V_O–2H complex near the interface of a-Al2O3 on a-InGaZnO4, 0.7 Å into the amorphous InGaZnO4 from interface 2 | HSE (remark: one site in one model; a lower structure may be missing; the passivant doesn't stay bonded at the defect; an unsure charge correction; its depth differs with its charge; includes a wider rearrangement of the stack; not checked against measurements) | binding energy (positive if bound) relative to 2 separate atoms of interstitial H 4.7 Å into the amorphous InGaZnO4 (Fermi level at the VBM of amorphous InGaZnO4): -0.21 eV | binding energy (positive if bound) relative to 2 separate atoms of interstitial H 4.7 Å into the amorphous InGaZnO4 (Fermi level at mid-gap of amorphous InGaZnO4): -0.21 eV | binding energy (positive if bound) relative to 2 separate atoms of interstitial H 4.7 Å into the amorphous InGaZnO4 (Fermi level at the CBM of amorphous InGaZnO4): -0.21 eV